[r2SCAN+rVV10] dimerized Ge(100)-(2×1) with one terminal Ge-H bond per dimer atom, etch step (*Ge)2GeBr2 + Br2(g) → (*Ge)GeBr3 + *GeBr (Br2 breaking the Ge-Ge back bond; once the site has reacted with 1 HBr), simulation box with 1.28 nm² in-plane area: product Ge–Br bond length (shorter of the two newly formed bonds) = 2.38 Å, length of the longer of the two newly formed Ge-Br bonds in the product = 2.42 Å